Simulation summary

At the r2SCAN ΔSCF on r2SCAN+rVV10 geometries level, an N atom (in H3N2; bonded to 2 H and N, and to Zn of the surface; donating an H bond to O) of the adsorbed product of the step OH* + N2H4 → NHNH2* + H2O on (0001) face of wurtzite-structure ZnO after hydroxylation, carrying 5.6 OH bridges per nm² (surface coverage 0.92 nm⁻²) (remark: the slab has an unscreened polarization field; the slab's own field lowers the top's lines by roughly 0.2 eV against the substrate's; the product may have lower forms) shows a N 1s BE (vs. E<sub>vac</sub> of the adsorbate-free surface, one-point calibration to experiment) of 403.40 eV.

According to HSE06 ΔSCF on r2SCAN+rVV10 geometries, an N atom (in C8H19N2OW; bonded to C and W) of the adsorbed product of the step O-W(NtBu)2(NMe2)* + H2O → O-W(NtBu)2(OH)* + HNMe2 (earlier: W(NtBu)2(NMe2)2 binds at O-H and loses NMe2 as HNMe2) on OH-terminated m-HfO<sub>2</sub>(-111) (terminal OH: 2.3 nm⁻², bridging OH: 2.3 nm⁻²) (surface coverage 0.76 nm⁻²) (remark: its lab check passed, but had no case like this; the product may have lower forms) has a N 1s BE (vs. E<sub>vac</sub> of the adsorbate-free surface, one-point calibration to experiment) of 402.76 eV.

According to HSE06 ΔSCF on r2SCAN+rVV10 geometries, a surface N atom (bonded to 2 H and Si, and to Ti of the adsorbate; donating an H bond to N; level with the adsorbate-free surface's top heavy atom) beside intact adsorbed Ti(OMe)4 on NH<sub>2</sub>/NH-terminated β-Si<sub>3</sub>N<sub>4</sub>(0001) with 6.0 NH<sub>2</sub> nm⁻² and 6.0 NH nm⁻² (surface coverage 0.67 nm⁻²) (remark: its lab check passed, but had no case like this) has a N 1s BE (vs. E<sub>vac</sub> of the adsorbate-free surface, one-point calibration to experiment) of 402.42 eV and a ΔBE(N 1s) vs. the substrate peak of 1.98 eV.

At the r2SCAN ΔSCF on r2SCAN+rVV10 geometries level, an N atom (in C7H12HfNO; bonded to 2 C and Hf, and to La of the surface) of the adsorbed product of the step O-Hf(C5H5)(NMe2)2* + H2O → O-Hf(C5H5)(NMe2)(OH)* + HNMe2 (earlier: HfCp(NMe2)3 binds at O-H and loses NMe2 as HNMe2) on hydroxylated hexagonal La<sub>2</sub>O<sub>3</sub>(0001) surface at a coverage of 10.0 OH nm⁻² (surface coverage 0.83 nm⁻²) (remark: its lab check passed, but had no case like this; one of several forms of this termination; the surface is metastable, as it has a lower form; the product may have lower forms; a little less sure, as it converged slowly) shows a N 1s BE (vs. E<sub>vac</sub> of the adsorbate-free surface, one-point calibration to experiment) of 401.25 eV.

According to r2SCAN ΔSCF on r2SCAN+rVV10 geometries, an N atom (bonded to 2 H and N, and to Ti of the surface; one of 2 alike) of intact adsorbed N2H4 on OH-terminated anatase TiO<sub>2</sub>(001) (4.7 terminal OH nm⁻²) (surface coverage 0.78 nm⁻²) (remark: the real surface's full reconstruction is left out) has a N 1s BE (vs. E<sub>vac</sub> of the adsorbate-free surface, one-point calibration to experiment) of 406.62 eV.

At the r2SCAN ΔSCF on r2SCAN+rVV10 geometries level, an N atom (in C10H24N3W; bonded to 2 C and W) of reacted W(NtBu)2(NMe2)2 (split into C10H24N3W (on Mo) and C2H6N (on Mo)) on bare Mo(110) (coverage 0.65 per nm²) (remark: its lab check passed, but had no case like this; other products may be lower) shows a N 1s binding energy (referenced to the Fermi level, calibrated to one measured line) of 398.48 eV.

According to HSE06 ΔSCF on r2SCAN+rVV10 geometries, an N atom (in C8H24N4Ta; bonded to 2 C and Ta, and to Al of the surface; one of 2 alike) of reacted Ta(NMe2)5 (split into C8H24N4Ta (on Al and N) and C2H6N (on Al)) on bare AlN(10-10) (coverage 0.59 per nm²) (remark: its lab check passed, but had no case like this; other products may be lower) has a N 1s BE (vs. E<sub>vac</sub> of the adsorbate-free surface, one-point calibration to experiment) of 404.25 eV and a ΔBE(N 1s) vs. the substrate peak of 3.13 eV.

According to r2SCAN ΔSCF on r2SCAN+rVV10 geometries, an N atom (in C12H29N3Ta; bonded to 2 C and Ta, and to Ti of the surface) of the adsorbed product of the step Ta(NtBu)(NEt2)3 → Ta(NtBu)(NEt2)2* + NEt2* on bare, unpassivated (100) TiN (surface coverage 0.86 nm⁻²) (remark: its lab check passed, but had no case like this; the product may have lower forms; the hole is probably overscreened in this small cell) has a N 1s binding energy (referenced to the Fermi level, calibrated to one measured line) of 399.20 eV, a ΔBE(N 1s) vs. the substrate peak of 1.98 eV and a N 1s final-state shift vs. the substrate line of 0.95 eV.

According to PBEsol ΔSCF on r2SCAN+rVV10 geometries, an N atom (bonded to 2 C and Ta, and to Ni of the surface) of intact adsorbed Ta(NMe2)5 on clean NiSi(010) surface (indexed in Pnma with b as the shortest axis) (surface coverage 0.44 nm⁻²) (remark: its lab check passed, but had no case like this; the thin slab distorts; the surface is metastable, as it has a lower form; at best metastable, as a reacted form is lower) has a N 1s binding energy (referenced to the Fermi level, calibrated to one measured line) of 398.68 eV.

At the PBEsol ΔSCF on r2SCAN+rVV10 geometries level, an N atom (in a molecule with no bond to the surface; bonded to 2 C and Si; accepting an H bond from O) of intact adsorbed SiH3(NEt2) on α-cristobalite SiO<sub>2</sub> (101) with silanol number α<sub>OH</sub> = 4.9 nm⁻² (single silanols) (surface coverage 0.61 nm⁻²) (remark: its lab check passed, but had no case like this) shows a N 1s BE (vs. E<sub>vac</sub> of the adsorbate-free surface, one-point calibration to experiment) of 404.55 eV.

According to PBEsol ΔSCF on r2SCAN+rVV10 geometries, an N atom (in N2, which has no bond to the surface; bonded to N; one of 2 alike) of reacted N2O (split into N2 (with no bond to the surface) and O (on Si)) on dimerized (100) surface of Si<sub>0.5</sub>Ge<sub>0.5</sub> with (2×1) periodicity and one chlorine atom adsorbed on each dimer atom (surface coverage 0.82 nm⁻²) (remark: one random arrangement of the alloy; other products may be lower; less sure, as electrons probably drifted into a level that the hole pulls down; a charge-transfer final state, so the main line may lie higher) has a N 1s BE (vs. E<sub>vac</sub> of the adsorbate-free surface, one-point calibration to experiment) of 406.80 eV.

According to r2SCAN ΔSCF on r2SCAN+rVV10 geometries, an N atom (bonded to 5 Cu of the surface) of adsorbed atomic N on clean (100) surface of copper (surface coverage 0.99 nm⁻²) has a N 1s binding energy (referenced to the Fermi level, calibrated to one measured line) of 396.31 eV.

According to RPBE ΔSCF on r2SCAN+rVV10 geometries, an N atom (in a molecule with no bond to the surface; bonded to 2 C and Hf; one of 3 alike) of intact adsorbed HfCp(NMe2)3 on Ru(0001) slab with H adatoms in threefold fcc sites at full monolayer coverage (surface coverage 0.99 nm⁻²) (remark: its lab check passed, but had no case like this; at best metastable, as a reacted form is lower) has a N 1s binding energy (referenced to the Fermi level, calibrated to one measured line) of 397.30 eV.

At the RPBE ΔSCF on r2SCAN+rVV10 geometries level, an N atom (bonded to 2 C and Hf, and to Ta of the surface; N-C 1.47 Å, N-Hf 2.12 Å, N-surface Ta 2.35 Å) of intact adsorbed Hf(NMe2)4 on uncovered, distorted (100) face of TaN in its cubic phase (surface coverage 0.65 nm⁻²) (remark: its lab check passed, but had no case like this; the thin slab distorts; the surface is metastable, as it has a lower form; the slab is probably too thin, so it may be 0.4 eV off; the hole is probably overscreened in this small cell) shows a N 1s binding energy (referenced to the Fermi level, calibrated to one measured line) of 399.88 eV and a ΔBE(N 1s) vs. the substrate peak of 1.43 eV.